{"formula": "orthorhombic titanium disilicide", "sg": "Cmcm, orthorhombic", "case": "Ar bound to the Si vacancy, lowest in energy of the symmetry-distinct Si sites", "xc": "r2SCAN", "remark": "not checked against measurements; the lowest interstitial has a host atom off its site, which may take a high barrier to reach; the small cell strains the interstitial, raising its energy; includes the vacancy's move to another kind of site", "log10 of the vacancies per host atom needed to trap half of the Ar (100 °C)": -62.4, "log10 of the vacancies per host atom needed to trap half of the Ar (400 °C)": -34.7, "log10 of the vacancies per host atom needed to trap half of the Ar (800 °C)": -21.9}
{"formula": "tetragonal ruthenium oxide", "sg": "P4_2/mnm, tetragonal", "case": "Ar bound to the Ru vacancy", "xc": "r²SCAN+rVV10 on rescaled r²SCAN geometries", "remark": "not checked against measurements; run without spin, though r2SCAN would give the crystal moments; the small cell strains the interstitial, raising its energy", "log10 of the vacancies per host atom needed to trap half of the Ar (100 °C)": -69.8, "log10 of the vacancies per host atom needed to trap half of the Ar (400 °C)": -38.7, "log10 of the vacancies per host atom needed to trap half of the Ar (800 °C)": -24.2}
{"formula": "cubic titanium(IV) carbide", "sg": "Fm-3m, cubic", "case": "Ar bound to the Ti vacancy", "xc": "PBEsol on rescaled r²SCAN geometries", "remark": "not checked against measurements; the lowest interstitial has a host atom off its site, which may take a high barrier to reach; the lone vacancy reconstructs, with host C displaced off the lattice sites", "log10 of the vacancies per host atom needed to trap half of the Ar (100 °C)": -52.8, "log10 of the vacancies per host atom needed to trap half of the Ar (400 °C)": -29.1, "log10 of the vacancies per host atom needed to trap half of the Ar (800 °C)": -18.1}